Simulation summary

We ran PBEsol on HSE06 geometries on Mn on Ga's site next to interstitial N in wurtzite GaN (P63mc) (charge -1, spin 2, about Cs symmetry, nucleus: Ga with 4 N at 1.92 to 1.96 Å, 3.19 Å from the atom with the most spin, mean of 2 alike) (remark: the isotropic part lacks core polarization) and found that its isotropic ⁶⁹Ga hyperfine coupling a is 16.9 MHz and its axial ⁶⁹Ga hyperfine coupling b (A∥ = a + 2b) is 0.85 MHz.